First-principles data

DFT (r2SCAN) gives the point defect Ce_{Si} in beta-silicon nitride (space group P6_3/m) a displacement of Ce from the lattice site in charge state -2 of 2.31 Å.